Within DFT-PBE, Sn2Ga2Co3 in No. 8 is found to have a mean distance from the Co site to its first shell of neighbours of 2.582 Å.